Formula; System; Theory; Remark; Result
InGaZnO₄ quenched into the amorphous state at 3 K ps⁻¹; free of defects; r²SCAN; "such values missed their lab check; a learned potential made the glass"; "mean size of the quadrupole coupling C_Q of ¹⁷O (mean over 8 quenched samples) 3.64 MHz; mean size of the quadrupole coupling C_Q of ¹⁷O (lowest of 8 quenched samples) 3.33 MHz; mean size of the quadrupole coupling C_Q of ¹⁷O (highest of 8 quenched samples) 3.84 MHz; scatter (1σ) of the mean size of the quadrupole coupling C_Q of ¹⁷O (over 8 quenched samples) 0.15 MHz; mean size of the quadrupole coupling C_Q of ⁶⁷Zn (mean over 8 quenched samples) 21.6 MHz; mean size of the quadrupole coupling C_Q of ⁶⁷Zn (lowest of 8 quenched samples) 20.6 MHz"
amorphous In-Ga oxide (In:Ga = 1:5); 108 O atoms, defect-free, quenched sample 4; r²SCAN with semicore states; "such values missed their lab check; a learned potential made the glass"; "mean size of the quadrupole coupling C_Q of ¹⁷O (over all) 4.82 MHz; mean size of the quadrupole coupling C_Q of ¹⁷O (over the 4 bonded to 2 metals) 5.96 MHz; mean size of the quadrupole coupling C_Q of ¹⁷O (over the 91 bonded to 3 metals) 5.09 MHz; mean size of the quadrupole coupling C_Q of ¹⁷O (over the 13 bonded to 4 metals) 2.58 MHz"